iridium(III) fluoride (IrF3) (space group R-3c, no. 167), (11-20) face, thickness t = 7.4 Å; PET-MAD-S 1.6 (machine-learned potential); E_surf: 1.51 J/m^2